Simulation summary

With r2SCAN+rVV10, we obtain for P-31c Ti6O(0001) on R-3m CdCl2(0001) an interfacial dipole energy of 0.0482 eV.